Simulation summary

Q: What does r²SCAN-L give for Pb4 S1 Sn1 Te4 (R3̄m, no. 166)?
A: The harmonic mean of the directional hole effective masses is 0.172 m_0.

Q: What does HLE17 give for Cu3 N1 O3 Se1 (R3c, no. 161)?
A: The harmonic mean of the directional hole effective masses is 2.883 m_0.